Q: What does r2SCAN meta-GGA give for O at the Σ5 (001) twist grain boundary in fcc Cu (most stable site, one solute atom per 0.64 nm²)?
A: The closest O-Cu separation at the solute atom is 1.99 Å, the QTAIM charge of the O solute is -1.13 e and the Voronoi cell volume of the O solute is 8.7 Å^3.